titanium hafnium tantalum selenide (TiHf2TaSe8) [P2/m] was studied in rVV10, where its volume per atom equals 24 Å³ per atom.

Neutral interstitial H in titanium chromium nitride (Ti3CrN4) [Pmmm] (32-atom simulation cell) was studied in DFT (PBEsol), where its density of states within about 0.4 eV of the Fermi energy equals 0.447 states/eV per atom, its near-E_F spin polarization equals 7.63 % and its maximum spin magnetic moment on a single atom equals 1.966 μ_B.

Within DFT-LDA, the (100) face of Ti-Nb compound TiNb4 [C2/m] (film thickness 13.4 Å) is found to have a density of states within about 0.2 eV of the Fermi energy of 1.413 states/eV per atom.

Within r2SCAN meta-GGA, Ga substituting for Cd (site 3 of 4) in Cd4Zn2SeTe5 [P1] (1 in 8) (remark: doubtful: the moment doesn't fit the electron count, so bands are partly filled on this k-mesh) is found to have a total magnetization of the cell of 0.667 μ_B and a maximum spin magnetic moment on a single atom of 0.162 μ_B.

Within r2SCAN meta-GGA, the (001) face of zirconium telluride (Zr5Te4) [I4/m] (film thickness 3.8 Å) (remark: doubtful: the gap is so narrow that the bands may be crossed or inverted) is found to have a calculated band gap of 0.1 eV.

Within HISS, the (100) face of Ba-Pd-In-Sn compound BaPdInSn2 [I4mm] (film thickness 9.7 Å) (remark: doubtful: it includes the strain energy of another functional's geometry) is found to have a surface energy per unit area of 0.7 J m-2.

Within MACE-MPA-0 (machine-learned potential), Hf3GeN2 [P63/mmc] is found to have an enthalpy of formation of -1.3 eV/atom.

GeHfO4 [P-42_1m] was studied in MACE-MPA-0 (machine-learned potential), where its enthalpy of formation equals -2.7 eV/atom.

Within DFT-LDA, cobalt palladium sulfide (Co8PdS8) [I4/mmm] is found to have a density of states within about 0.4 eV of the Fermi energy of 0.491 states/eV per atom.

Within r2SCANh, ordered GeSb2S0.5Te3.5 [Cm] (remark: doubtful) is found to have a calculated largest energy gap near the Fermi level of 0.264 eV and a calculated energy gap between occupied and unoccupied states of 0.264 eV.

Zr at a substitutional site in bcc Na (1-in-32 replacement) was studied in HSE06 hybrid DFT (remark: doubtful: the k-mesh, or the interpolation on it, may be too coarse), where its density of states within about 0.4 eV of the Fermi energy equals 0.570 states/eV per atom.

Within PBEsol+DMFT, the orthorhombic perovskite CrO3Sc (001) surface (film thickness 10.0 Å) (remark: not the ground state) is found to have a largest screened d-shell local moment in the paramagnetic phase of 2.874 μ_B and a largest instantaneous d-shell moment m_inst of 3.027 μ_B.